First-principles data

hexagonal FeSi (P6/mmm, No. 191)
functional: r²SCAN+rVV10
magnetization M: 0.69 μB/atom
measured: FeSi (phase not stated): saturation moment per atom = 0.1 μB (5 K, disordered alloy, per Fe atom, magnetisation measurements)

YMn2GeSi (I4mm)
functional: GGA-PBEsol
magnetization M: 0.71 μB/atom